Simulation summary

Σ11(113) grain boundary in Cu with S in hole 2 and its tight atom taken out, in a 2-fold cell by LDA (SIESTA, on a learned potential's structure, single-ζ) => specific GB resistivity γ 0.7249 fΩ m²
a (10-12) grain boundary in Ru with O in hole 1 and O for its roomy atom by LDA (CP2K, on a learned potential's structure, mesh ang: 30, transmission mesh ang: 130) => specific GB resistivity γ 0.6907 fΩ m²
a Σ3 twist (110) grain boundary in Mo with S for its tight atom by r2SCAN (CP2K, on a learned potential's structure, mesh ang: 36, transmission mesh ang: 180) => specific GB resistivity γ 0.9675 fΩ m²
a (21-30) grain boundary in Ru, second form by r2SCAN (CP2K, on a learned potential's structure) => specific GB resistivity γ 1.036 fΩ m²
Σ19(116) boundary in copper with carbon occupying both interstice 1 and the spacious substitutional site by LDA (SIESTA, on a learned potential's structure, single-ζ) => specific GB resistivity γ 0.3848 fΩ m²
W Σ13(510) GB with interstitial H (site 1) and substitutional F (expanded site) by r2SCAN (our DFT code, on a learned potential's structure) => specific GB resistivity γ 2.274 fΩ m²
B-doped Co Σ11(113) GB (interstitial site 1 plus loose substitutional site) by r2SCAN (our DFT code) => specific GB resistivity γ 1.137 fΩ m²
Ir Σ7(123) grain boundary by r2SCAN (our DFT code, on a learned potential's structure, transmission mesh ang: 180) => specific GB resistivity γ 0.69 fΩ m²